Relaxed structures from a DFT study of BH3 adsorbed on Mo(321) precovered with 7.2 Br per nm²

They can include metastable forms and reference structures, such as a clean host or a free molecule. Learned potentials proposed many of the starting structures, and made any amorphous part.

A slab (BBr8H3Mo66), relaxed in rev-vdW-DF2 with the first 30 atoms held:
78
Lattice="9.9571 0 0 -1.9914 11.1768 0 0 0 25" pbc="T T F"
Mo 0 0 6
Mo 7.966 1.863 6
Mo 5.974 3.726 6
Mo 3.983 5.588 6
Mo 1.991 7.451 6
Mo 0 9.314 6
Mo 2.987 0.532 6.841
Mo 0.996 2.395 6.841
Mo 8.961 4.258 6.841
Mo 6.97 6.121 6.841
Mo 4.978 7.983 6.841
Mo 2.987 9.846 6.841
Mo 5.974 1.065 7.683
Mo 3.983 2.927 7.683
Mo 1.991 4.79 7.683
Mo 0 6.653 7.683
Mo 7.966 8.516 7.683
Mo 5.974 10.379 7.683
Mo 8.961 1.597 8.525
Mo 6.97 3.46 8.525
Mo 4.978 5.322 8.525
Mo 2.987 7.185 8.525
Mo 0.996 9.048 8.525
Mo -0.996 10.911 8.525
Mo 3.983 0.266 9.366
Mo 1.991 2.129 9.366
Mo 0 3.992 9.366
Mo 7.966 5.854 9.366
Mo 5.974 7.717 9.366
Mo 3.983 9.58 9.366
Mo 6.984 0.791 10.209
Mo 4.995 2.668 10.225
Mo 3.007 4.523 10.205
Mo 1.013 6.384 10.218
Mo -0.985 8.243 10.186
Mo 6.984 10.122 10.24
Mo 6.012 5.046 11.049
Mo 2.026 8.776 11.039
Mo 0.036 1.319 11.069
Mo 8.008 3.156 11.056
Mo 4.035 6.908 11.057
Mo 0.034 10.627 11.078
Mo 4.993 0 11.91
Mo 3.011 1.852 11.854
Mo 1.03 3.703 11.922
Mo -0.984 5.577 11.876
Mo 6.998 7.442 11.904
Mo 4.996 9.326 11.876
Mo 6.007 2.371 12.725
Mo 2.003 6.08 12.709
Mo 7.969 9.782 12.709
Mo 7.939 0.476 12.821
Mo 4.041 4.216 12.757
Mo -0.007 7.943 12.757
Mo 8.989 2.99 13.46
Mo 7.055 4.768 13.467
Mo 4.986 6.745 13.507
Mo 2.996 8.512 13.461
Mo 0.995 10.388 13.512
Mo 0.987 1.045 13.571
Mo 3.88 1.587 14.278
Mo 2.056 3.45 14.301
Mo 7.933 7.169 14.302
Mo 3.975 10.908 14.345
Mo 0.062 5.378 14.385
Mo 5.904 8.978 14.386
H 0.386 8.493 14.528
B 1.281 7.41 14.636
H 2.293 7.925 15.211
Br 8.911 1.192 15.302
Br 4.179 5.076 15.371
H 0.805 6.746 15.616
Br 2.296 0.142 15.901
Br 7.742 5.154 16.021
Br 5.608 1.669 16.19
Br 7.729 8.752 16.314
Br 4.395 9.454 16.492
Br 1.038 4.029 16.578

A slab (BBr8H3Mo66), relaxed in rev-vdW-DF2 with the first 30 atoms held:
78
Lattice="9.9571 0 0 -1.9914 11.1768 0 0 0 25" pbc="T T F"
Mo 0 0 6
Mo 7.966 1.863 6
Mo 5.974 3.726 6
Mo 3.983 5.588 6
Mo 1.991 7.451 6
Mo 0 9.314 6
Mo 2.987 0.532 6.841
Mo 0.996 2.395 6.841
Mo 8.961 4.258 6.841
Mo 6.97 6.121 6.841
Mo 4.978 7.983 6.841
Mo 2.987 9.846 6.841
Mo 5.974 1.065 7.683
Mo 3.983 2.927 7.683
Mo 1.991 4.79 7.683
Mo 0 6.653 7.683
Mo 7.966 8.516 7.683
Mo 5.974 10.379 7.683
Mo 8.961 1.597 8.525
Mo 6.97 3.46 8.525
Mo 4.978 5.322 8.525
Mo 2.987 7.185 8.525
Mo 0.996 9.048 8.525
Mo -0.996 10.911 8.525
Mo 3.983 0.266 9.366
Mo 1.991 2.129 9.366
Mo 0 3.992 9.366
Mo 7.966 5.854 9.366
Mo 5.974 7.717 9.366
Mo 3.983 9.58 9.366
Mo 6.984 0.8 10.23
Mo 4.995 2.66 10.201
Mo 3.001 4.531 10.233
Mo 1.012 6.383 10.196
Mo -0.982 8.263 10.232
Mo 6.981 10.104 10.178
Mo 0.041 1.306 11.041
Mo 0.03 10.639 11.048
Mo 8.007 3.181 11.074
Mo 6.011 5.036 11.072
Mo 4.017 6.899 11.069
Mo 2.03 8.763 11.076
Mo 6.989 7.444 11.848
Mo 3.004 11.175 11.848
Mo 3.024 1.848 11.901
Mo 1.02 3.736 11.873
Mo -0.963 5.575 11.889
Mo 5.018 9.279 11.916
Mo 8.006 0.469 12.686
Mo 4.014 4.191 12.723
Mo 0.031 7.937 12.71
Mo 5.969 2.323 12.789
Mo 1.969 6.062 12.791
Mo 7.987 9.808 12.815
Mo 1.01 1.173 13.487
Mo 8.976 2.916 13.476
Mo 6.991 4.876 13.493
Mo 3.012 8.609 13.48
Mo 4.979 6.601 13.569
Mo 1.012 10.389 13.552
Mo 3.969 1.579 14.312
Mo 7.938 7.112 14.275
Mo 5.955 9.048 14.321
Mo 3.969 10.854 14.306
Mo 1.947 3.417 14.371
Mo -0.014 5.325 14.356
H 7.89 9.734 14.679
B -0.991 10.539 14.874
H 0.543 0.531 15.207
Br 2.867 6.734 15.25
Br 7.004 2.991 15.269
H -0.669 10.04 15.918
Br 2.023 10.754 16.102
Br 6.069 7.075 16.157
Br 3.711 3.182 16.328
Br -0.378 7.104 16.286
Br 5.596 10.665 16.348
Br 0.364 3.744 16.443

A slab (BBr8H3Mo66), relaxed in rev-vdW-DF2 with the first 30 atoms held:
78
Lattice="9.9571 0 0 -1.9914 11.1768 0 0 0 25" pbc="T T F"
Mo 0 0 6
Mo 7.966 1.863 6
Mo 5.974 3.726 6
Mo 3.983 5.588 6
Mo 1.991 7.451 6
Mo 0 9.314 6
Mo 2.987 0.532 6.841
Mo 0.996 2.395 6.841
Mo 8.961 4.258 6.841
Mo 6.97 6.121 6.841
Mo 4.978 7.983 6.841
Mo 2.987 9.846 6.841
Mo 5.974 1.065 7.683
Mo 3.983 2.927 7.683
Mo 1.991 4.79 7.683
Mo 0 6.653 7.683
Mo 7.966 8.516 7.683
Mo 5.974 10.379 7.683
Mo 8.961 1.597 8.525
Mo 6.97 3.46 8.525
Mo 4.978 5.322 8.525
Mo 2.987 7.185 8.525
Mo 0.996 9.048 8.525
Mo -0.996 10.911 8.525
Mo 3.983 0.266 9.366
Mo 1.991 2.129 9.366
Mo 0 3.992 9.366
Mo 7.966 5.854 9.366
Mo 5.974 7.717 9.366
Mo 3.983 9.58 9.366
Mo 6.978 0.799 10.224
Mo 4.994 2.66 10.213
Mo 3.014 4.53 10.228
Mo 1.01 6.377 10.201
Mo -0.976 8.248 10.204
Mo 6.975 10.127 10.208
Mo 0.038 1.325 11.033
Mo 7.984 3.161 11.05
Mo 0.04 10.648 11.016
Mo 6.004 5.034 11.089
Mo 4.012 6.904 11.059
Mo 2.034 8.756 11.058
Mo 5.002 0.011 11.891
Mo 3.041 1.871 11.908
Mo 0.993 3.725 11.86
Mo -0.988 5.6 11.907
Mo 6.971 7.444 11.852
Mo 4.994 9.291 11.934
Mo 3.994 4.196 12.749
Mo 0.017 7.992 12.711
Mo 8.039 9.795 12.675
Mo 8.031 0.453 12.792
Mo 1.969 6.063 12.771
Mo 6.007 2.323 12.866
Mo 1.035 1.081 13.453
Mo 8.995 3.006 13.462
Mo 6.997 4.794 13.472
Mo 3.018 8.566 13.478
Mo 1.039 10.389 13.466
Mo 4.939 6.594 13.593
Mo 1.9 3.407 14.345
Mo 0 5.36 14.291
Mo 7.851 7.251 14.297
Mo 6.092 9.051 14.349
Mo 3.863 1.606 14.418
Mo 3.829 10.851 14.372
H 8.434 0.666 14.65
B 7.459 11.011 14.617
H 0.441 0.453 15.218
Br 2.883 6.74 15.298
H 7.257 10.12 15.505
Br 6.227 2.06 15.579
Br 6.212 5.7 15.841
Br 1.51 10.668 16.047
Br -0.303 3.412 16.065
Br -0.425 7.106 16.27
Br 3.148 3.065 16.555
Br 4.839 9.568 16.557
